First-principles data

Crystal; System; Method; Remark; Isotropic hyperfine constant a_iso of ¹³⁹La [MHz]; Axial component T of the ¹³⁹La A-tensor (A∥ = a_iso + 2T) [MHz]
hexagonal La2O3; yttrium-vacancy pair (Y_La–v_O), charge +1, spin 1/2, on the O site with 6 La at a mean 2.73 Å, about Cs symmetry, nucleus: La with 6 O at 2.30 to 2.70 Å, 4.11 Å from the atom with the most spin; HSE06 hybrid DFT; the isotropic part lacks core polarization; 123; 20.9